DFT results

non-crystalline Al2O3 carrying 7.2 OH per nm² of surface, P atom (bonded to 3 O and C) of intact adsorbed BuPO3H2, surface coverage 0.45 nm⁻² by r2SCAN on r2SCAN+rVV10 geometries (remark: one small patch, and a learned potential made the glass; the surface is metastable, as it has a lower form) → atoms-in-molecules (AIM) charge on P in the ground state 3.50 e, QTAIM charge of P in the presence of the core hole, including the hole's charge 2.81 e, adsorbate's uptake of Bader electrons in response to core ionisation (overstates the charge transfer) 0.14
hafnium(IV) silicate (HfSiO4) (space group I41/amd, tetragonal), (P(Si)–Y(Hf)) defect complex, charge 0, atom: P with 4 O at 1.53 to 1.55 Å, part of the defect by r2SCAN meta-GGA → QTAIM atomic charge of P in the ground state 3.75 e
gallium monophosphide (GaP), Sb(Ga) defect, net charge 0 e by r2SCAN meta-GGA → 4-atom average of the P net atomic charge (Bader) at 2.6 Å from the defect center -0.80 e, 3-atom average of the Ga net atomic charge (Bader) at 3.6 Å from the defect center 0.79 e, 6-atom average of the Ga net atomic charge (Bader) at 4.0 Å from the defect center 0.80 e, 3-atom average of the Ga net atomic charge (Bader) at 4.1 Å from the defect center 0.80 e
an extra P atom in amorphous W4N, relaxed from the largest voids, mean over sites by r2SCAN meta-GGA (remark: a learned potential made the glass) → QB(P), relaxed site -1.10 e, volume assigned to phosphorus at rest by Bader partitioning of the charge density 14.8 Å3, atomic magnetic moment of P at a local energy minimum 0 μB, nearest-neighbor distance of P in the relaxed structure 2.35 Å